Simulation summary

## unsupported (100) nanosheet comprising 6 cationic layers of orthorhombic Pca21-Hf$_{0.5}$Zr$_{0.5}$O$_2$, P$_s$ along c, interleaved Hf and Zr atomic layers, double-sided HF adsorption, 2 per side per 26 Å² cell
PBEsol on r2SCAN+rVV10 geometries results
remark: not checked against measurements; sensitive to the arrangement of H
electron potential energy in vacuum outside the positive polar surface minus that outside the negative one: -0.16 eV

## amorphous Si3N4 with 4.3 NH2 and 4.3 NH per nm², reaction [C3H4F3S]* + MoCl5 → Cl* + [C3H4F3S]MoCl4 at a full inhibitor layer of CF3C2H4SH (bound by CF3C2H4SH + NH2* → C3H4SF3* + NH3; 3.4 per nm²), 1.16 nm² cell
optB88-vdW//r2SCAN+rVV10 results
remark: not checked against measurements; its edge-sharing tetrahedra may be unusually reactive; one patch of a glass that a learned potential made; the slab has a lower form
ΔE$_{rxn}$ (separated reactants → adsorbed products): -1.25 eV

## aqueous cleavage of the Zn-O bond of Zn(OH)(H2O)2-OIn(OH)2(H2O) (a cluster model of an oxide of In, Ga, Zn or Sn, such as IGZO or ITO) by water, pure-water hydrolysis, 3 explicit water molecules added
B3LYP-D4/C-PCM results
remark: this method missed its lab check; the metal has fewer neighbors than in many solids, so may react far more easily than its film; the metal may hold too few waters; ωB97M-V's barriers on metals are below measured ones; forms with a further bridge, which can be much lower, were left out
Gibbs free energy rise ΔG (25 °C, between the two barrier-defining points of ωB97M-V): 40.3 kJ/mol

## amorphous TiO$_2$ surface with an OH density of 4.1 nm⁻², reaction [C6H5N]H* + Ru(EtCp)2 → [C6H5N]Ru(EtCp)* + EtCpH (Ru(EtCp)2 = bis(ethylcyclopentadienyl)ruthenium) at a full inhibitor layer of aniline (bound by aniline + OH* → C6H6N* + H2O; 2.7 per nm²), slab cell with a surface area of 1.46 nm²
r2SCAN+rVV10 results
remark: an unconfirmed saddle; one patch of a glass that a learned potential made
Bader charge of the reacting N atom at the transition state: -1.26 e
Bader charge of the reacting H atom at the transition state: 0.29 e
Bader charge of the reacting Ru atom at the transition state: 0.82 e
Bader charge of the reacting C atom at the transition state: -0.17 e

## NH$_2$/H-terminated Si(100)-(2×1) (one of each per dimer, all NH$_2$ on the same side of the dimer row), Cl atom (bonded to B; one of 3 alike) of intact adsorbed BCl3, adsorbed at an areal density of 0.85/nm²
r2SCAN ΔSCF on r2SCAN+rVV10 geometries results
remark: not checked against measurements
Cl 2p3/2 core-level shift with respect to B-bound Cl in gaseous BCl$_3$: -3.42 eV
initial-state Cl 2p3/2 chemical shift referenced to B-bonded Cl in the free BCl$_3$ molecule: -1.55 eV
final-state contribution to the Cl 2p3/2 core-level shift relative to Cl bonded to B in gas-phase BCl$_3$: -1.87 eV

## YAG (Y3Al5O12) (Ia-3d), P on O's site
r2SCAN meta-GGA results
distance between P and its nearest neighbor Al in the 0 charge state: 2.15 Å
displacement of P from the lattice site in charge state 0: 0.37 Å
distance between P and its nearest neighbor Al in the -1 charge state: 2.11 Å
displacement of P from the lattice site in charge state -1: 0.34 Å

## intermediate in the aqueous cleavage of the Sn-O bond of Sn(OH)3-OSn(OH)2CH3 (a cluster model of a tin-oxo resist) by F⁻, 3 further explicit waters, etchant at 1 mol/L, a path on which the metal first binds the new group; at this point: with the bond whole and a new group other than water on the metal
ωB97M-V/SMD//B3LYP-D4 results
Wiberg bond order (WBO) of the tin–oxygen bond to the leaving group: 0.42
IAO charge on the central Sn atom: 1.97 e
IAO charge q(O) of the leaving atom: -0.89 e
WBI(Sn–F, new bond): 0.43

## 2H-MoSe2 (P63/mmc) with Ta on 12.5% of the Mo sites (2.0×10²¹ cm⁻³), bulk layered crystal, periodic array of neutral dopants, at the undoped r2SCAN+rVV10 lattice, no spin-orbit coupling
LAK on r2SCAN+rVV10 geometries results
remark: not checked against measurements
change in VBM energy due to doping, with the host atom cores as reference: 0.190 eV
VBM spectral weight: 90 %
VBM weight on Ta: 8.3 %
energy of the minority-spin valence band edge relative to the majority-spin edge: 0.066 eV
dopant-induced CB edge shift (host-core reference): 0.099 eV
CBM spectral weight: 92 %

## amorphous InGaZnO$_4$, O atom (bonded to 1 In, 2 Ga and 1 Zn; 3.65 Å from the defect) at interstitial H (charge +1; as a hydroxyl; nearest metals In at 2.4 Å, In at 2.6 Å, Ga at 2.9 Å, In at 3.0 Å and Ga at 3.1 Å)
r2SCAN meta-GGA results
remark: such values missed their lab check; a learned potential made the glass
¹⁷O C_Q: 2.87 MHz
quadrupolar asymmetry parameter η$_Q$: 0.83

## bare C54-phase TiSi$_2$(001), reaction HfCl4 → HfCl4* (between the inhibitors) at a full inhibitor layer of (dimethylamino)trimethylsilane (bound by SiMe3(NMe2) → SiC3H9* + C2H6N*; 1.3 per nm²), slab cell with a surface area of 1.57 nm²
optB88-vdW//r2SCAN+rVV10 results
remark: not checked against measurements; the inhibitors move aside, over an unknown barrier; the slab has a lower form; the top may be a constrained point on the way into the layer
apparent activation energy relative to the separated reactants: -0.66 eV
barrier height measured from the adsorbed state: 0.02 eV

## rutile SnO2 (P42/mnm), vacancy of Sn, charge -1, spin 1/2, about C1 symmetry, nucleus: O with 1 O at 1.31 Å and 1 Sn at 2.39 Å, part of the defect and with the most spin
DD-PBE0 on HSE06 geometries results
remark: the state is in doubt
isotropic hyperfine parameter a for ¹⁷O: -56.9 MHz
oxygen-17 anisotropic hyperfine constant b, defined by A∥ = a + 2b: -105 MHz
oxygen-17 quadrupole coupling constant (QCC): 16.5 MHz
net unpaired spin inside the atomic Voronoi polyhedron: 0.605 electrons

## clean Mo(110), C atom (in CH3Al; bonded to 3 H and Al) of reacted AlHMe2 (split into CH3Al (on Mo), H (on Mo) and CH3 (on Mo)), adsorbed at an areal density of 0.89/nm²
r2SCAN on r2SCAN+rVV10 geometries results
remark: other products may be lower; a charge-transfer final state, so the main line may lie higher
q$_{Bader}$(C) with the core hole (hole charge included): -1.37 e
extra electrons in the adsorbate's Bader volumes with the core hole relative to the ground state (overestimate of charge transfer): 0.90

## clean Au(111), ordered monolayer of the thiol C4H10S (R-SH → RS* + ½ H2, R = butyl), 5.49 molecules per square nanometre, with 2 in the computational cell
BEEF-vdW on rev-vdW-DF2 geometries results
remark: not checked against measurements; without the herringbone reconstruction
bare-surface work function Φ$_0$: 5.37 eV

## alpha-quartz SiO$_2$, vacancy-Zr pair (VO–ZrSi), charge +1, spin 1/2, about C1 symmetry, nucleus: Si with 3 O at 1.58 to 1.59 Å, with the most spin
DD-PBE0 on HSE06 geometries results
remark: this charge is never the stable one
net unpaired spin inside the atomic Voronoi polyhedron: 0.461 electrons

## gaseous dimethyl sulfide (Me2S), C atom (bonded to 3 H and S; one of 2 alike), one molecule in free space
r2SCAN ΔSCF on r2SCAN+rVV10 geometries results
E$_B$(C 1s) (E$_{vac}$ = 0, calibrated to one experimental line): 291.23 eV
C 1s chemical shift referenced to the carbon atom bonded to 4 H in the free CH$_4$ molecule: 0.39 eV
initial-state C 1s chemical shift referenced to C bonded to 4 H atoms in the free CH$_4$ molecule: 1.17 eV
screening contribution to the C 1s binding energy shift with respect to C bound to 4 H atoms in gaseous CH$_4$: -0.78 eV

## tetragonal Nb$_4$NiSi (No. 124), relaxed using the r2SCAN functional
r2SCAN + spin-orbit coupling results
(ρ₀λ)_a, constant mean free path: 23.1 ×10⁻¹⁶ Ω m²
c-axis ρ₀λ figure of merit in the constant-mean-free-path approximation: 11.0 ×10⁻¹⁶ Ω m²
ratio λ/⟨σ⟩ of mean free path to direction-averaged conductivity (constant λ): 16.9 ×10⁻¹⁶ Ω m²

## the gas-phase dissociation SiH3(SiMe3)⁺ → SiH2(SiMe3)⁺ + H
ωB97M-V//ωB97X-D3(BJ) results
remark: not checked against measurements
dissociation energy D_0: 2.13 eV

## CHCHCHCHC(a) → CCHCHCHC(a) + H(a) on the Al-terminated (001) face of θ-CuAl$_2$
rev-vdW-DF2 results
C–H distance in the transition state, breaking bond: 1.61 Å
ν$_{imag}$ of the transition state (magnitude, slab frozen): 934 cm⁻¹
Q$_{ads}$^TS (Bader, net): -4.06 e
zero-point vibrational energy correction to the forward reaction barrier: -0.16 eV

## GaAl7N8 (Cm), W on Ga's site, an ordered alloy
HSE06 hybrid DFT results
full width at half maximum of the emission band at 300 K for electron capture at charge +2: 0.66 eV

## zinc-blende BP (F-43m), Ru on B's site, charge +1
HSE06 hybrid DFT results
remark: from a small supercell, whose images affect the defect strongly
diagonal element of the isotropic on-site force-constant matrix of Ru: 27.0 eV/Å²

## gas-phase ion-pair formation e⁻ + HfF(NMe2)2 → HfF(NMe2)⁺ + NMe2⁻ + e⁻
r2SCAN-D4//ωB97X-D3(BJ) results
remark: not checked against measurements
0 K thermochemical threshold energy: 9.78 eV

## YAl3N4 (Cm), Co on Al's site, an ordered alloy, on the 2a site with 4 N neighbours at a mean 1.96 Å
r2SCAN meta-GGA results
distance between Co and its nearest neighbor N in the +2 charge state: 1.87 Å
displacement of Co from the lattice site in charge state +2: 0.10 Å
distance between Co and its nearest neighbor N in the +1 charge state: 1.91 Å
displacement of Co from the lattice site in charge state +1: 0.04 Å
distance between Co and its nearest neighbor N in the 0 charge state: 1.95 Å
displacement of Co from the lattice site in charge state 0: 0.04 Å

## A-La$_2$O$_3$, La vacancy (VLa), charge -3, atom: O with 3 La at 2.29 to 2.32 Å, 2.5 Å from the defect
r2SCAN ΔSCF results
remark: such values missed their lab check
O 1s BE shift referenced to the same crystallographic site in the pristine host: -0.71 eV
O 1s core-level binding energy shift relative to the average over O sites in the perfect crystal: -0.58 eV
initial-state contribution to the O 1s core-level shift relative to the same site in the perfect crystal: -0.69 eV
core-hole screening component of the oxygen 1s XPS chemical shift vs. the same crystallographic site in the defect-free crystal: -0.02 eV

## gas-phase dissociation Sn(OH)(acac)⁺ → Sn(acac)⁺ + OH, acac: acetylacetonato
ωB97M-V//ωB97X-D3(BJ) results
remark: not checked against measurements
dissociation energy D_0: 1.57 eV